crystal, space group, method, net spin moment [Bohr magnetons per atom]
Cs2O (cesium oxide), Pnma, DFT (r2SCAN), 0.00